{"formula": "zinc blende ZnS", "case": "substitutional Na impurity at the Zn site adjacent to a substitutional Al impurity at the Zn site, charge 0, atom: S with 1 Al at 2.22 Å, 2 Zn at 2.34 Å and 1 Na at 2.58 Å, 2.2 Å from the defect", "xc": "r²SCAN ΔSCF", "remark": "such values missed their lab check, which had only other elements", "S 2p core-electron binding energy shift (ΔCEBE) relative to the pristine lattice [eV]": -0.07, "S 2p initial-state CLS vs. defect-free bulk [eV]": -0.29, "core-hole screening component of the sulfur 2p XPS chemical shift vs. the defect-free crystal [eV]": 0.22}
{"formula": "monoclinic HfO2", "sg": "P21/c", "case": "Lu on Hf's site next to S on O's site, charge +1, on the O site with 3 Hf at 2.04 to 2.14 Å, atom: S with 1 O at 1.72 Å, 3 Hf at 2.51 to 2.67 Å and 1 Lu at 2.69 Å, part of the defect", "xc": "HSE06 ΔSCF on r²SCAN geometries", "remark": "such values missed their lab check, which had only other elements", "S 2p BE shift referenced to the sulfur-on-oxygen defect with charge 0 [eV]": 2.99}
{"formula": "non-crystalline Al2O3 on top of a single MoS2 monolayer", "case": "S atom (bonded to 3 Mo at 2.35 to 2.36 Å; 3.1 Å from the defect's centre; 1.5 Å into the monolayer MoS2 from the other interface) at an S vacancy (charge +1; spin moment 1 μB; 1.6 Å into the monolayer MoS2 from the interface) in a stack", "xc": "HSE06 ΔSCF on HSE06+D3(BJ) geometries", "remark": "atoms' shifts narrowly missed their lab check; one small model of the interface; the mean of any spin-split line; includes a move of the unpaired electrons, which photoemission may not show", "S 2p core-level binding energy shift, referenced to the mean line inside monolayer MoS2 without the defect [eV]": 0.41}
{"formula": "4H-carborundum", "sg": "P63mc", "case": "substitutional S impurity at the C site adjacent to a C-on-Si antisite, 4H polytype, charge 0, on the C site with 4 Si at 1.88 to 1.90 Å and the Si site with 4 C at 1.88 to 1.89 Å, atom: S with 3 Si at 2.13 to 2.14 Å and 1 C at 2.65 Å, part of the defect", "xc": "PBEsol ΔSCF on r²SCAN geometries", "remark": "such values missed their lab check, which had only other elements", "S 2p BE shift referenced to the sulfur-on-carbon defect with charge +2 [eV]": -1.71}
{"formula": "aluminium nitride", "case": "substitutional S impurity at the N site adjacent to a substitutional Be impurity at the Al site, charge 0, atom: S with 1 Be at 2.12 Å and 3 Al at 2.20 to 2.24 Å, part of the defect", "xc": "PBEsol ΔSCF on r²SCAN geometries", "remark": "such values missed their lab check, which had only other elements", "S 2p BE shift referenced to the sulfur-on-nitrogen defect with charge +1 [eV]": -0.84}
{"formula": "gallium monoarsenide", "case": "substitutional Sn impurity at the Ga site adjacent to a substitutional S impurity at the As site, charge 0, atom: S with 3 Ga at 2.36 to 2.37 Å, part of the defect", "xc": "PBEsol ΔSCF on r²SCAN geometries", "remark": "such values missed their lab check, which had only other elements; one k-point can split like atoms by about 0.3 eV", "S 2p BE shift referenced to the sulfur-on-arsenic defect with charge +1 [eV]": -1.09}
{"formula": "monoclinic gallium sesquioxide", "case": "substitutional S impurity at the O site adjacent to a substitutional Li impurity at the Ga site, charge +2, on the Ga site with 6 O at 1.94 to 2.07 Å and the O site with 4 Ga at 1.87 to 2.07 Å, atom: S with 2 O at 1.60 Å, 1 Li at 2.30 Å and 1 Ga at 2.41 Å, part of the defect", "xc": "r²SCAN ΔSCF", "remark": "such values missed their lab check, which had only other elements", "S 2p BE shift referenced to the sulfur-on-oxygen defect with charge 0 [eV]": 5.16, "initial-state term of ΔE_B(S 2p) (reference: S on the O site, defect charge 0) [eV]": 4.84, "S 2p XPS shift due to final-state effects (referenced to sulfur substituting for oxygen in the 0 charge state) [eV]": 0.32}
{"formula": "non-crystalline SiO2 on top of a single MoS2 monolayer", "case": "S atom (bonded to 3 Mo at 2.35 to 2.36 Å; 1.0 Å from the defect's centre; 1.6 Å into the monolayer MoS2 from the interface) at an S vacancy (charge 0; 1.5 Å into the monolayer MoS2 from the interface) in a stack", "xc": "PBEsol ΔSCF on HSE06+D3(BJ) geometries", "remark": "atoms' shifts narrowly missed their lab check; one small model of the interface; includes a wider rearrangement of the stack; atoms move off their sites", "S 2p core-level shift relative to the same atom in the defect-free structure [eV]": -0.10, "initial-state S 2p binding energy shift relative to the same atom in the defect-free structure [eV]": -0.13, "final-state (screening) contribution to the S 2p binding energy shift relative to the same atom in the defect-free structure [eV]": 0.03}